Task: estimate the PET-OMat-S (machine-learned potential) result for Heusler MnFe2Si.
Answer: bulk modulus 272 GPa

Q: What does r2SCAN give for SnSO5 in C2/c?
A: The bulk modulus is 67 GPa.

Q: What does PET-OMat-S (machine-learned potential) give for Ca6NiRhCu2 in Pm?
A: The bulk modulus is 36 GPa.

Task: estimate the SevenNet-l3i5 (machine-learned potential) result for V4Cr3Mo2 in Cm.
Answer: bulk modulus 217 GPa

Task: estimate the MEAM (force field) result for MoPt4 in I4/m.
Answer: bulk modulus 271 GPa

Task: estimate the r2SCAN result for BaSr3Cu2Si4O14 in Cm.
Answer: bulk modulus 95 GPa

Q: What does MACE-MPA-0+D3(BJ) (machine-learned potential) give for Be2Si2As3P in C2?
A: The bulk modulus is 93 GPa.

Task: estimate the r2SCAN result for Hf6Zn4InPb in I4/mmm.
Answer: bulk modulus 109 GPa